DFT results

Crystal & Space group & Case & Theory & Remark & Result \\
\hline
HfZrO$_{4}$ & P2$_{1}$ & Ba$_\text{Zr}$ defect, alloy with an ordered atomic arrangement & HSE06 & this charge state isn't settled & nearest-neighbour Ba–O distance, charge state +4 2.45 angstrom; magnitude of the Ba displacement from its lattice site for defect charge +4 0.46 angstrom; nearest-neighbour Ba–O distance, charge state +2 2.43 angstrom; magnitude of the Ba displacement from its lattice site for defect charge +2 0.44 angstrom; nearest-neighbour Ba–O distance, charge state 0 2.45 angstrom; magnitude of the Ba displacement from its lattice site for defect charge 0 0.46 angstrom \\
zinc-blende GaSb & F$\bar{4}$3m & Ar$_\text{i}$ defect, chemical potentials referenced to the elemental phases & rev-vdW-DF2 with HSE06 band edges & an unsure finite-size correction; a lower state may be missing; not checked against measurements & midgap formation energy 3.06 eV; ground-state defect charge for E$_{F}$ − E$_{V}$ = E$_{g}$/2 0.00 e \\
beta-Ga$_{2}$O$_{3}$ & C2/m & (V$_\text{O}$–Ca$_\text{Ga}$) defect complex, O site with 3 Ga neighbours at a mean 1.91 Å and Ga site with 6 O neighbours at a mean 2.00 Å, magnetic moment 0 μ_B at q = +1 and 1 μ_B at q = 0 & r2SCAN & one charge is never the lowest (negative U); one vibration describes it poorly; such values missed their lab check & Huang–Rhys S of the final charge state +1 after a vertical transition at the geometry of charge state 0 86; effective vibrational quantum ħΩ at charge +1 along the generalized coordinate Q between charge states +1 and 0 20 meV; effective vibrational quantum ħΩ at charge 0 along the generalized coordinate Q between charge states +1 and 0 23 meV \\
Mg at the Mo(110)/TaN(0001) coincidence interface with N-terminated WC-type TaN & - & minimum-energy site, areal solute density 1/1.05 nm⁻², commensurate 15:14 surface cells, θ = 0.4°, ε(TaN) = 1.4%, -0.7% & r2SCAN & an idealized interface, with no sites tried inside the TaN & smallest Mg-N spacing around the Mg solute 2.15 angstrom; smallest Mg-Mo spacing around the Mg solute 2.72 angstrom; smallest Mg-Ta spacing around the Mg solute 2.76 angstrom; Bader charge on the Mg solute atom 1.64 e; Voronoi volume of the Mg solute 14.3 Å^3 \\
reaction MoH2Cp2* + H* → MoH2(Cp)* + CpH* on Mo(110) & - & - & harmonic transition-state theory on r2SCAN+rVV10//rev-vdW-DF2 & the same calculation in rev-vdW-DF2 missed its lab check on barriers; the saddle is only one stage's, and another may be higher; the barrier may be far too high, as the path may not begin at the reactant's lowest pose; DFT didn't follow the whole path & lg(k$_{rev}$/s⁻¹) at 300 °C, site-normalised, unit coverages 6.0 \\
amorphous Ga-Zn oxide (Ga:Zn = 2:1) & - & Ga atom (bonded to 4 O; 3.36 Å from the defect) at an O vacancy holding one H (charge +1; as H on metal; the missing O was bonded to 2 Ga and 1 Zn; nearest metals Ga at 2.1 Å, Zn at 2.4 Å, Ga at 2.5 Å, Ga at 2.6 Å and Zn at 3.2 Å) & r2SCAN & not checked against measurements; a learned potential made the glass; without the cell's charged background, about 0.2 eV higher per unit of positive charge; with the core hole its sign may differ & initial-state Ga 1s core-level shift (CLS) from the mean Ga binding energy in the defect-free film 0.20 eV; initial-state gallium 1s core-electron binding energy minus that of the same atom without the defect -0.01 eV \\
substitutionally Ti-doped Zn$_{2}$SnO$_{4}$ (P$_{4122}$) (25% of Sn sites, 3.1×10²¹ cm⁻³) & - & non-SOC calculation, ordered array of neutral impurities, host at its undoped r2SCAN lattice constants & HSE06 on r2SCAN geometries & not checked against measurements & ΔE$_{V}$ on doping (host-core aligned) 0.025 eV; VBM spectral weight 96 %; Ti-projected weight of the valence-band edge 0.4 %; shift of the conduction band minimum on doping, referenced to the host atomic cores 0.336 eV; spectral weight retained by the conduction band edge 91 %; proportion of the CBM wavefunction residing on Ti 1.2 % \\
Ga$_{7}$AlAs$_{8}$ & F$\bar{4}$3m & Cl$_\text{As}$ defect, ordered alloy, 16e site, 4 Ga neighbours at a mean 2.46 Å & r2SCAN & - & nearest-neighbour Cl–Ga distance, charge state +2 2.66 angstrom; magnitude of the Cl displacement from its lattice site for defect charge +2 0.05 angstrom; nearest-neighbour Cl–Ga distance, charge state 0 2.41 angstrom; magnitude of the Cl displacement from its lattice site for defect charge 0 0.96 angstrom \\